TiAlN₂ (I4₁/amd), Brᵢ defect, Br kicks out one N and occupies its site, HBr and H₂ partial pressures of 1 bar each, neglecting compound formation by RPBE on rescaled r2SCAN geometries (remark: not checked against measurements; the small cell strains the interstitial, raising its energy) => log10 of the bromine solubility (atoms per host atom) at 100 °C -141.1, log10 of the bromine solubility (atoms per host atom) at 400 °C -80.6, log10 of the bromine solubility (atoms per host atom) at 800 °C -52.5
Ru₂Al₃ (I4/mmm), Brᵢ defect, at 1 bar Br₂, assuming no compound formation by r²SCAN (remark: not checked against measurements; the small cell strains the interstitial, raising its energy) => log10 of the bromine solubility (atoms per host atom) at 100 °C -90.8, log10 of the bromine solubility (atoms per host atom) at 400 °C -52.8, log10 of the bromine solubility (atoms per host atom) at 800 °C -35.2